CuLaRhY (Amm2) | r²SCAN | permittivity at 633 nm (ε1): -2.0 | permittivity at 633 nm (ε2): 18
YbSeO4 (Cmcm) | r²SCAN | permittivity at 633 nm (ε1): 2.5 | permittivity at 633 nm (ε2): 0.01
CaIn2Pd5 (I4/mmm) | r²SCAN | permittivity at 633 nm (ε1): -6.9 | permittivity at 633 nm (ε2): 15
AgAu3Mg5 (P63/mcm) | r²SCAN | permittivity at 633 nm (ε1): -24 | permittivity at 633 nm (ε2): 10